Calculated properties

| Formula | Case | Functional | Remark | Result |
|---|---|---|---|---|
| extra S atom at an interstitial site inside free-standing monolayer GaS | - | hybrid DFT (HSE06) | such values missed their lab check | charge-state transition level (-1/0) referenced to the VBM 3.40 eV; charge-state transition level (-1/0) under the CBM -0.16 eV; ε(0/-1) − E_vac -3.38 eV; charge-state transition level (0/+2) referenced to the VBM -0.02 eV; charge-state transition level (0/+2) under the CBM 3.26 eV; ε(+2/0) − E_vac -6.79 eV |
| free-standing 2H-WS2 monolayer with Co at the S site | - | rev-vdW-DF2 | such values missed their lab check | charge-state transition level (0/+1) referenced to the VBM 0.02 eV; charge-state transition level (0/+1) under the CBM 1.85 eV; ε(+1/0) − E_vac -5.91 eV; charge-state transition level (-1/0) referenced to the VBM 1.85 eV; charge-state transition level (-1/0) under the CBM 0.02 eV; ε(0/-1) − E_vac -4.08 eV |
| amorphous InGaZnO4 of low density (5.53 g/cm³) | Ga atom (bonded to 4 O; 2.37 Å from the defect) at interstitial H (charge -1; as a hydroxyl; nearest metals Ga at 2.4 Å, Ga at 2.5 Å, Zn at 2.5 Å, Zn at 2.7 Å and In at 2.9 Å) | DFT (r2SCAN) | such values missed their lab check; a learned potential made the glass; metals trap two of the electrons, and in HSE06 such forms are almost never as stable as charge +1; includes a lasting rearrangement of the glass | ⁷¹Ga quadrupole coupling C_Q (eQV_zz/h) -16.6 MHz; electric field gradient asymmetry parameter 0.57 |
| 6-atom Ru cluster on the bare m-ZrO2(-111) surface | most stable cluster geometry obtained, surface reaction not included | r2SCAN+rVV10 | this method missed its lab check; the program warned about an electronic state | energy per atom above the bulk-metal reference 2.34 eV; E_bind per atom, free-atom reference (positive = stable) 4.33 eV; reaction energy for dissociation into adsorbed fragments of 4 and 2 atoms 3.15 eV; reaction energy for dissociation into adsorbed fragments of 3 and 3 atoms 3.70 eV |